First-principles data

Calculations on NaCa in P4/mmm (on the lattice of SrCa) with GGA-PBE yield an electronic density of states near the Fermi level (within about 0.2 eV) of 0.825 states/eV per atom.
With LDA, we obtain for La$_2$PbSnO$_6$ in P4/mmm, tetragonal (remark: doubtful) an electronic density of states near the Fermi level (within about 0.2 eV) of 0.288 states/eV per atom.
Calculations on rock-salt VH with GGA-PBE yield an electronic density of states near the Fermi level (within about 0.2 eV) of 0.809 states/eV per atom and a mean carrier speed at the Fermi energy of 2.942 10⁵ m/s.
Calculations on hcp Ag (+1% axial strain in the [0001] direction) with r²SCAN yield an electronic density of states near the Fermi level (within about 0.2 eV) of 0.275 states/eV per atom, an energy relative to the unstrained structure of 0.749 meV per atom and a uniaxial stress (tension positive) of 1.258 GPa.
Calculations on Sr$_4$In$_2$PN in Amm2, orthorhombic (-2% axial strain in the [100] direction) with GGA-PBE (remark: doubtful: the average over energy may be far from the value at the Fermi level itself, and can even change the other way) yield an electronic density of states near the Fermi level (within about 0.2 eV) of 0.488 states/eV per atom.
Calculations on NiAs-type VP in P63/mmc with LDA yield an electronic density of states near the Fermi level (within about 0.2 eV) of 0.601 states/eV per atom and a mean carrier speed at the Fermi energy of 2.621 10⁵ m/s.
Calculations on NbWS4 in Cm (+1.2% biaxial strain in the (100) plane) with GFN1-xTB (tight binding) yield an electronic density of states near the Fermi level (within about 0.2 eV) of 0.760 states/eV per atom, an energy relative to the unstrained structure of 2.966 meV per atom and an average in-plane normal stress (+ tensile, − compressive) of 2.127 GPa.
With PBE+D3(BJ), we obtain for Cu2OSe in P-4m2 (+6.75% shear strain between [100] and [001]) an electronic density of states near the Fermi level (within about 0.2 eV) of 0.442 states/eV per atom and a mean carrier speed at the Fermi energy of 4.518 10⁵ m/s.
Calculations on VTaC$_2$ in P4/mmm, tetragonal with PW91 yield an electronic density of states near the Fermi level (within about 0.2 eV) of 0.512 states/eV per atom, a mean carrier speed at the Fermi energy of 5.147 10⁵ m/s, an isotropic shear modulus μ (Hill approximation) of 218.4 GPa, a Hill-averaged Young's modulus of 531.5 GPa, a second-order elastic constant C$_{11}$ of 602.8 GPa and a second-order elastic constant C$_{12}$ of 213.6 GPa.
With GGA-PBEsol, we obtain for FeGeSi in Ima2, orthorhombic an electronic density of states near the Fermi level (within about 0.2 eV) of 0.419 states/eV per atom, a spin polarisation in the vicinity of the Fermi level of -23.02 % and a max. atomic spin moment m$_s$ of 1.256 μB.
Calculations on HfNbN$_2$ in I4$_1$/amd, tetragonal (using the TiNbN$_2$ cell parameters) with GGA-PBE yield an electronic density of states near the Fermi level (within about 0.2 eV) of 0.392 states/eV per atom.
Calculations on ordered Nb$_{0.5}$Ta$_{0.5}$P in P$\bar{6}$m2, hexagonal (-3% axial strain in the [1$\bar{1}$00] direction) with r²SCAN yield an electronic density of states near the Fermi level (within about 0.2 eV) of 0.142 states/eV per atom, an energy relative to the unstrained structure of 10.71 meV per atom and a uniaxial stress (tension positive) of -7.178 GPa.